First-principles data

According to ωB97M-V//PBE0-D3(BJ), the gas-phase reaction Rh(hfac)(CO)2 + H2 → RhH(CO)2 + Hhfac (hfac: hexafluoroacetylacetonato) (remark: not checked against measurements) has a reaction enthalpy at 298 K of 155.9 kJ/mol, a Gibbs energy of reaction at 298 K and 1 bar of 128 kJ/mol, a Gibbs energy of reaction at 500 K and 1 bar of 108 kJ/mol and a Gibbs energy of reaction at 700 K and 1 bar of 90 kJ/mol. According to CCSD(T)//ωB97X-D3(BJ), the gas-phase formation of IrClF5 and BCl2F from IrF6 and BCl3 via ligand exchange (remark: not checked against measurements; strong spin-orbit coupling is left out) has a reaction enthalpy at 298 K of -100.0 kJ/mol. According to r²SCAN-D4//PBE0-D3(BJ), the gas-phase reaction Al(CH3CH(CH2)CH3)2(CH3) → AlH(CH3CH(CH2)CH3)(CH3) + CH3C(CH2)CH3 (remark: the same calculation in ωB97M-V missed its lab check) has a reaction enthalpy at 298 K of 105.3 kJ/mol. According to CCSD(T)//ωB97X-D3(BJ), the gas-phase insertion Ga(CH3)3 + SiCl2 → Ga(SiCl2CH3)(CH3)2 has a reaction enthalpy at 298 K of -175.4 kJ/mol. At the r²SCAN-D4//ωB97X-D3(BJ) level, the gas-phase reaction HfCpCl3 + Si(NH2)4 → Hf(NH2)CpCl2 + SiCl(NH2)3 (second reactant: a molecular model of an amino group; surface modeled: silicon nitride) (remark: not checked against measurements; the pair has a much lower bound form, so the molecule may stay on the site instead) shows a reaction enthalpy at 298 K of 42.1 kJ/mol. According to r²SCAN-D4//PBE0-D3(BJ), the gas-phase reaction V(OMe)4 + H2O → V(OH)(OMe)3 + MeOH (remark: not checked against measurements) has a reaction enthalpy at 298 K of 15.4 kJ/mol. According to ωB97M(2)//PBE0-D3(BJ), the gas-phase reaction WOCl4 + NH3 → WOCl3(NH2) + HCl (remark: not checked against measurements) has a reaction enthalpy at 298 K of 21.4 kJ/mol. At the ωB97M-V//PBE0-D3(BJ) level, the gas-phase reaction YCp3 + HF → YCp2F + CpH (remark: not checked against measurements) shows a reaction enthalpy at 298 K of -37.4 kJ/mol, a Gibbs energy of reaction at 298 K and 1 bar of -59 kJ/mol, a Gibbs energy of reaction at 500 K and 1 bar of -74 kJ/mol and a Gibbs energy of reaction at 700 K and 1 bar of -87 kJ/mol. According to ωB97M-V//ωB97X-D3(BJ), the homogeneous gas-phase protolytic reaction between CuCl and HCOOH producing Cu(HCOO) and HCl (remark: this method missed its lab check on transition metals' reaction enthalpies) has a reaction enthalpy at 298 K of 41.7 kJ/mol, a Gibbs energy of reaction at 100 °C and 1 bar of 46.0 kJ/mol, a Gibbs energy of reaction at 200 °C and 1 bar of 46.9 kJ/mol, a Gibbs energy of reaction at 300 °C and 1 bar of 47.7 kJ/mol and a Gibbs energy of reaction at 400 °C and 1 bar of 48.5 kJ/mol. According to ωB97M-V//ωB97X-D3(BJ), the gas-phase abstraction Pt(acac)2 + H → Pt(CH3C(O)CHC(CH2)O)(acac) + H2 (acac: acetylacetonate) (remark: this method missed its lab check on transition metals' reaction enthalpies) has a reaction enthalpy at 298 K of -35.8 kJ/mol, a Gibbs energy of reaction at 100 °C and 1 bar of -45.1 kJ/mol, a Gibbs energy of reaction at 200 °C and 1 bar of -48.2 kJ/mol, a Gibbs energy of reaction at 300 °C and 1 bar of -51.3 kJ/mol and a Gibbs energy of reaction at 400 °C and 1 bar of -54.6 kJ/mol. At the ωB97M(2)//PBE0-D3(BJ) level, the gas-phase reaction BeEt2 → BeHEt + C2H4 (remark: not checked against measurements) shows a reaction enthalpy at 298 K of 123.9 kJ/mol. According to CCSD(T)//PBE0-D3(BJ), the gas-phase reaction Al(CH3CH(CH2)CH3)2(Me-amd) → Al(CH3CH(CH2)CH3)(Me-amd)(CH2) + CH3CHCH3 (Me-amd: N,N'-dimethylacetamidinate) (remark: not checked against measurements) has a reaction enthalpy at 298 K of 341.7 kJ/mol. According to PBE0-D3(BJ), the gas-phase reaction CH3NC(CH3)NCH2 → CH3C(N)NCH2 + CH3 (remark: not checked against measurements) has a reaction enthalpy at 298 K of 311.0 kJ/mol and a reaction entropy at 298 K and 1 bar of 162 J/(mol K). According to optB88-vdW//PBE0-D3(BJ), the gas-phase reaction HiPr-amd → CH3CH(CH3)NC(CH3)NC(CH3)CH3 + H2 (HiPr-amd: N,N'-diisopropylacetamidine) (remark: not checked against measurements) has a reaction enthalpy at 298 K of 80.3 kJ/mol. According to PW6B95-D3(BJ)//ωB97X-D3(BJ), the homogeneous gas reaction MoOCl4 + BCl3 → Mo(BCl2O)Cl5 (addition route) (remark: not checked against measurements) has a reaction enthalpy at 298 K of 18.5 kJ/mol. At the r²SCAN-D4//PBE0-D3(BJ) level, the gas-phase reaction BCl2(OEt) → BCl2(OH) + C2H4 (remark: not checked against measurements) shows a reaction enthalpy at 298 K of 68.9 kJ/mol. According to r²SCAN-D4//PBE0-D3(BJ), the gas-phase reaction Sn(OiPr)4 + HF → SnF(OiPr)3 + iPrOH (remark: not checked against measurements) has a reaction enthalpy at 298 K of -30.6 kJ/mol. At the ωB97M-V//ωB97X-D3(BJ) level, the homogeneous gas-phase silylation step TaBr5 + SiH2Cl2 → Ta(SiHCl2)Br4 + HBr (remark: not checked against measurements) shows a reaction enthalpy at 298 K of 101.6 kJ/mol, a Gibbs energy of reaction at 100 °C and 1 bar of 106.4 kJ/mol, a Gibbs energy of reaction at 200 °C and 1 bar of 108.1 kJ/mol, a Gibbs energy of reaction at 300 °C and 1 bar of 109.7 kJ/mol and a Gibbs energy of reaction at 400 °C and 1 bar of 111.2 kJ/mol. At the PW6B95-D3(BJ)//ωB97X-D3(BJ) level, the gas-phase reaction Si(CH3)2(N(CH3)2)2 + Si(O)(OSiH3)3 → Si(CH2)(CH3)(N(CH3)2)2 + Si(OH)(OSiH3)3 (second reactant: a molecular model of a non-bridging oxygen, which is an Si-O radical; surface modeled: silica) (remark: not checked against measurements) shows a reaction enthalpy at 298 K of -81.6 kJ/mol. At the r²SCAN-D4//ωB97X-D3(BJ) level, the homogeneous gas reaction MoO2Br2 + SiH4 → MoO(SiH3)(OH)Br2 (addition route) (remark: not checked against measurements) shows a reaction enthalpy at 298 K of 52.9 kJ/mol. At the optB88-vdW//PBE0-D3(BJ) level, the gas-phase reaction Ru(tmm)(CO)3 → Ru(tmm)(CO)2 + CO (tmm: trimethylenemethane) (remark: the same calculation in ωB97M-V missed its lab check) shows a reaction enthalpy at 298 K of 191.1 kJ/mol. At the ωB97M(2)//PBE0-D3(BJ) level, the gas-phase reaction S(NEt2)2 → SH(NEt2) + EtN=CHMe (remark: not checked against measurements) shows a reaction enthalpy at 298 K of 35.5 kJ/mol. At the PW6B95-D3(BJ)//ωB97X-D3(BJ) level, the gas-phase reaction HF + SiH(NH2)3 → H2 + SiF(NH2)3 (second reactant: a molecular model of a hydride on nitride; surface modeled: silicon nitride) (remark: not checked against measurements) shows a reaction enthalpy at 298 K of -156.9 kJ/mol. At the CCSD(T)//ωB97X-D3(BJ) level, the homogeneous gas reaction MoCl5 + SiH2 → Mo(SiH2Cl)Cl4 (bond insertion) (remark: the same calculation in ωB97M-V missed its lab check on transition metals' reaction enthalpies) shows a reaction enthalpy at 298 K of -285.4 kJ/mol.